First-principles data

Compound  Symmetry  System  Functional  Result
HfNb3N4  R-3m  at 8 GPa  AM05  calculated band gap 0.00 eV
HfSSe  P3m1  -  PBE+D3(BJ)  elastic constant C33 44.71 GPa; elastic constant C44 12.77 GPa